Calculated properties

cubic TiSrO3 (space group Pm-3m), Hf_Ti, each chemical potential set to the energy per atom of the pure element / HSE06 (remark: a hybrid suits this metal reservoir poorly; not checked against measurements) / ΔHf (EF = E_VBM + Eg/2) -0.60 eV / q minimizing the formation energy E_f(q) at EF = Eg/2 above the VBM 0.00 e / E_form at the VBM (q = 0) -0.60 eV
cubic Dy2O3, Al_Dy, Wyckoff site 8a, coordination number 6 with O ligands, mean distance 2.28 Å, each chemical potential equal to the energy per atom of the pure element / r2SCAN with HSE06 band edges (remark: the guest's 4f shell is frozen; not checked against measurements) / ΔHf (EF = E_VBM + Eg/2) 2.69 eV / q minimizing the formation energy E_f(q) at EF = Eg/2 above the VBM 0.00 e
zincblende GeSi, Mn_Si, each chemical potential set to the energy per atom of the pure element / r2SCAN with HSE06 band edges (remark: not checked against measurements) / ΔHf (EF = E_VBM + Eg/2) 1.42 eV / q minimizing the formation energy E_f(q) at EF = Eg/2 above the VBM 0.00 e
α-GeTe (space group R3m), Al_Ge, each chemical potential set to the energy per atom of the pure element / HSE06 (remark: not checked against measurements) / ΔHf (EF = E_VBM + Eg/2) -0.17 eV / q minimizing the formation energy E_f(q) at EF = Eg/2 above the VBM 0.00 e / E_form at the VBM (q = +1) -0.41 eV / E_form at the VBM (q = 0) -0.17 eV / E_form at the VBM (q = -1) 0.21 eV
GeSi3 (space group P-4m2), Sc_Ge, ordered alloy, chemical potentials referenced to the elemental phases / HSE06 (remark: a hybrid suits this metal reservoir poorly; not checked against measurements) / ΔHf (EF = E_VBM + Eg/2) 2.04 eV / q minimizing the formation energy E_f(q) at EF = Eg/2 above the VBM -1 e / E_form at the VBM (q = +1) 2.13 eV / E_form at the VBM (q = 0) 2.25 eV / E_form at the VBM (q = -1) 2.50 eV
3C-SiC, Gd_C, each chemical potential set to the energy per atom of the pure element / r2SCAN with HSE06 band edges (remark: not converged with the cell's size; the guest's 4f shell is frozen; not checked against measurements) / ΔHf (EF = E_VBM + Eg/2) 9.16 eV / q minimizing the formation energy E_f(q) at EF = Eg/2 above the VBM 2 e
cubic BAs (space group F-43m), C_i, each chemical potential set to the energy per atom of the pure element / HSE06 (remark: a lower state may be missing; not checked against measurements) / ΔHf (EF = E_VBM + Eg/2) 5.76 eV / q minimizing the formation energy E_f(q) at EF = Eg/2 above the VBM 0.00 e / E_form at the VBM (q = +1) 4.97 eV / E_form at the VBM (q = 0) 5.76 eV / E_form at the VBM (q = -1) 6.79 eV
hexagonal La2O3 (space group P-3m1), Si_La, each chemical potential set to the energy per atom of the pure element / HSE06 (remark: a hybrid suits this metal reservoir poorly; not checked against measurements) / ΔHf (EF = E_VBM + Eg/2) 1.64 eV / q minimizing the formation energy E_f(q) at EF = Eg/2 above the VBM 1 e / E_form at the VBM (q = +1) -1.00 eV